PtAgAu (P3m1) by r²SCAN -> E_f -0.04 eV per atom
Ag-Au-In compound Ag6Au3In2 (C2/m) by r²SCAN -> E_f -0.11 eV per atom
LaMgInBi3 (P21/m) by r²SCAN+rVV10 -> E_f -0.48 eV per atom
PdInGa3 (P21/m) by r²SCAN -> E_f -0.23 eV per atom
Ca-Y-Ni compound CaY2Ni9 (R3m) by r²SCAN -> E_f -0.28 eV per atom
Ta2Ru3Pt3 (Pmmm) by r²SCAN -> E_f -0.60 eV per atom
Pt12Ga3Ge (platinum gallium germanide) (P4/mmm) by r²SCAN -> E_f -0.41 eV per atom
MgCuGa (Pnma) by r²SCAN -> E_f -0.19 eV per atom